formula & system & theory & remark & result \\
\hline
SiH3CH3 on the Si-terminated (111) facet of TiSi2 (C54 structure) after preadsorption of 10.3 CH3 per nm² & slab area 1.36 × 10⁻¹⁴ cm² per cell & rev-vdW-DF2 & the surface itself rearranges; the layer rearranges into a lower form than its reference; the layer has a lower arrangement that the search missed; may include a further rebuilding of the surface & adsorbate net charge from Bader charge analysis 0.00 e; change in surface work function after adsorption -0.02 eV; highest harmonic vibrational frequency of the adsorbate 3025 cm^-1 \\
β-trisilicon tetranitride & carbon-hafnium pair (CSi–HfSi), charge -1, spin 1/2, about Cs symmetry, nucleus: Si with 4 N at 1.69 to 1.73 Å, 2.68 Å from the atom with the most spin & r2SCAN on HSE06 geometries & the isotropic part lacks core polarization & ²⁹Si Fermi contact term -95.6 MHz; silicon-29 dipolar hyperfine coupling constant (A∥ − A_iso)/2 -5.62 MHz \\
freestanding ZrO2 membrane with (100) faces and 6 cation layers, derived from the polar oIII polymorph (Pca2_1) & polar axis [001], replacements of 3 O by 2 N, 1 per side per 26 Å² cell & PBEsol on r2SCAN+rVV10 geometries & not checked against measurements; the bare film is only metastable & total energy change from the clean film per replacement of 3 O by 2 N, with NH3 uptake and H2O release (exothermic if negative) 4.755 eV \\
bare AlN(10-10) & surface N atom (bonded to 4 Al; 0.1 Å below the adsorbate-free surface's top heavy atom) beside reacted F2 (split into 2 × F (on Al)), coverage 1.08 per nm² & PBEsol ΔSCF on r2SCAN+rVV10 geometries & its lab check passed, but had no case like this; other products may be lower & binding energy Eb of the nitrogen 1s level with respect to the vacuum level of the surface without adsorbates (calibrated to one measured line) 401.28 eV; ΔBE(N 1s) vs. the substrate peak -0.07 eV \\